DFT results

When the ligand transfer F* + TiCl4 → Cl* + TiFCl3, which hands Cl to a top Y atom (originally bonded to 3 O and 3 F) on F-covered bixbyite Y2O3(111) with 3.1 F atoms per nm² (in-plane supercell area: 1.94 nm2) is calculated with HSE06-D3(BJ)//r2SCAN+rVV10 (remark: r2SCAN+rVV10 missed its lab check on barriers; the products lie above the transition state; the saddle covers only part of the step), the transition state energy with respect to the separated reactants is -1.79 eV.
We ran rev-vdW-DF2 on r2SCAN+rVV10 geometries on the reaction Si-O + CH3OH → Si-OCH3 + H-O of one molecule with one Si-O bond in borophosphosilicate glass (Si28B6P4O75, B:P:Si = 3:2:14) (attack at the Si of one SiO4 unit, 1.61 Å bond taken as typical, leaving O shared by 2 Si with a bridging angle of 137°) (remark: barely checked against measurements; the glass is a bond-switching model; probably about 0.2 eV too low, to judge by coupled cluster on molecules; the highest of 2 saddles) and found that its saddle-point energy (isolated molecule + pristine glass taken as zero) is 1.77 eV and its reaction barrier measured from the molecule's most stable state beside the bond is 1.52 eV.